Crystal & Space group & System & Theory & Remark & Result \\
\hline
Cl interstitial in low-density amorphous InGaZnO$_4$ (4.75 g/cm³) & - & at a site where it relaxes in charge state -1 to a chloride ion with one Cl–Zn bond of 2.28 Å and two Cl–In bonds of 2.83 and 2.98 Å, Fermi level at the CBM, relative to ½Cl$_2$ & r²SCAN & a learned potential made the glass; not checked against measurements; one site in one model & formation energy (charge -1) -1.90 eV \\
excess oxygen atom in a-TiSi & - & averaged over structural models, ZPE neglected & RPBE on rescaled r2SCAN geometries & not checked against measurements; a site's energy may be too low, if the glass itself settled; a most stable site has a host atom moved to another place, and a lower one may have been missed; for H in metallic glasses such barriers are mostly above the measured ones; a learned potential made the glass & activation energy of diffusion 1.83 eV \\
polar orthorhombic (Pca21) Hf0.5Zr0.5O2 with Fe on 18.8% of the cation sites and compensating vacancies on 4.69% of the O sites & - & stress-free, one quasi-random Hf13Zr13Fe6O61 cell, single domain, axis 1 the long one and 3 along the polarization as counted from fluorite & r²SCAN & not checked against measurements; an electronic state is unsure & piezoelectric constant e33 -1.37 C/m²; piezoelectric constant e31 -1.49 C/m²; piezoelectric constant e32 -1.30 C/m²; piezoelectric constant e15 -0.21 C/m²; piezoelectric constant e24 0.57 C/m² \\
α-cristobalite SiO2(101) with 4.9 single silanols per nm² & - & band of the Si-O stretch of OH bonded to Si (mixed with the motion of the slab's own bonds; one mode per cell) at the reacting site after the step O-H* + Hf(OMe)4 → O-Hf(OMe)3* + MeOH, 1.6 nm² cell & r2SCAN+rVV10 & the product may have lower forms & mean length of the stretching bonds 1.615 Å; Cartesian force constant between the bond's two atoms (along the bond) 28.0 eV/Å²; share of the named motion in the band 75 % \\
a 4-atom Mo cluster on bare β-Si3N4(0001) & - & lowest form found, unreacted with the surface & r2SCAN+rVV10 & this method missed its lab check; an atom lies within the surface; the surface is metastable, as it has a lower form & binding energy per atom against isolated adatoms (positive if bound) -0.11 eV; energy to detach one atom as an isolated adatom -0.56 eV; energy per atom relative to the bulk metal 0.99 eV; binding energy per atom against free atoms (positive if bound) 5.00 eV; energy to split into adsorbed clusters of 2 and 2 atoms -0.72 eV \\
α-Al$_2$O$_3$ & R$\bar{3}$c, No. 167 & complex formed by a hafnium-on-aluminum substitution and the hydrogen interstitial (Hf$_\text{Al}$–H$_\text{i}$), charge -1, C1 but nearly C3 symmetry, local vibrational mode: the 2nd highest of 3 & r²SCAN & - & share of the mode's kinetic energy (on the defect's H) 0.92; share of the mode's kinetic energy (on an O 2.11 Å from the defect's H) 0.03; angle of the motion from the c axis (for the defect's H) 89 degrees \\
reaction AlH(N(CH3)3)* → Al(N(CH3)3)* + H* on Al-terminated Al3Ti(110) & - & - & rev-vdW-DF2 & this method missed its lab check; the saddle has no imaginary mode on a rigid slab & activation barrier from the adsorbed reactant 0.51 eV \\
SH-for-Se substitution in a suspended 2H-MoSe$_2$ monolayer & - & - & r2SCAN+rVV10 & not checked against measurements & formation energy when neutral (from α-S, H2 gas and solid Se) 0.94 eV \\
interstitial Sc in a-SiCN:H with 39 at.% H & - & in charge state +1, E$_F$ = (E$_{VBM}$ + E$_{CBM}$)/2, averaged over the most favourable site per cell & HSE06 on r2SCAN geometries & not checked against measurements; the glass is a bond-switching model & solution energy (against a free Sc atom) -4.44 eV \\
SiF$_2$N(CH$_3$)$_2$(ads) → SiFN(CH$_3$)$_2$(ads) + F(ads) on Si-terminated TaSi$_2$(10$\bar{1}$2) & - & - & r2SCAN+rVV10//rev-vdW-DF2 & the same calculation in rev-vdW-DF2 missed its lab check & activation barrier from the adsorbed reactant 1.30 eV \\
the gas-phase ligand exchange Ta(CH3)3Cl2 + SiH2Cl2 → Ta(CH3)2Cl3 + SiH2ClCH3 & - & - & PBE0-D3(BJ)//ωB97X-D3(BJ) & not checked against measurements & activation enthalpy at 298 K (from separated reactants, singlet path) 130.4 kJ/mol \\
AlN(0001) (3 NH$_2$ + 1 NH$_3$ on every four surface Al atoms) with the surface product of N-H* + MoO$_2$Cl$_2$ → N-MoO$_2$Cl* + HCl & - & reaction MoO2Cl* + H2 → MoHO2* + HCl, supercell area of 1.00 nm² & rev-vdW-DF2//r2SCAN+rVV10 & not checked against measurements; the polar slab has an unscreened field; the precursor's own reaction is doubtful; the reference surface relaxed to a lower form & activation barrier (from the adsorbed state) 1.53 eV; transition-state energy (relative to the separated reactants) 1.44 eV; reaction energy (from the separated reactants to the separated products) 1.75 eV; reaction energy (from the separated reactants to the separated products, with the surface annealed) 1.49 eV \\
H$_3$PO$_4$-mediated Ga–N bond scission in the GaN model cluster GaCl$_2$(H$_2$O)-NH$_2$ in water & - & pathway with the entering group first bound to the metal, at 1 M etchant with 3 more explicit waters & ωB97M-V/C-PCM//B3LYP-D4 & this method missed its lab check; includes the metal's uptake of water; the metal may hold too few waters & Gibbs energy of the reactant complex relative to the separated reactants (25 °C) 26.2 kJ/mol; Gibbs energy of the intermediate relative to the separated reactants (with the bond whole and a new group other than water on the metal, 25 °C) -13.6 kJ/mol; Gibbs energy of the second transition state relative to the separated reactants (Ga-N breaks, 25 °C) 46.1 kJ/mol; Gibbs energy of the product complex relative to the separated reactants (25 °C) -20.6 kJ/mol \\
the reaction CH2C* → CHC* + H* on Al/Sc-terminated Al3Sc(111) & - & - & r2SCAN+rVV10//rev-vdW-DF2 & not checked against measurements & reaction energy (each species adsorbed separately) 0.03 eV \\
Si(C$_2$H$_2$O$_3$)(OH)$_3$⁻ (aq) & - & trigonal bipyramidal, singlet, ligand bound by 1 alcohol O and 1 carboxyl O; ligand, in any protonation state: glycolate & B3LYP-D4/C-PCM with no outer waters & - & O-H bond length of the most positive H 0.967 Å; zero-point energy 234.9 kJ/mol; coordination number of Si 5 \\
gas-phase reaction InHI2 → InI2 + H & - & - & a collision-limit estimate on ωB97M-V//PBE0-D3(BJ) & not checked against measurements & log10 of an upper bound on the high-pressure rate constant in s⁻¹ (200 °C) -13.2; log10 of an upper bound on the high-pressure rate constant in s⁻¹ (300 °C) -8.0; log10 of an upper bound on the high-pressure rate constant in s⁻¹ (400 °C) -4.4 \\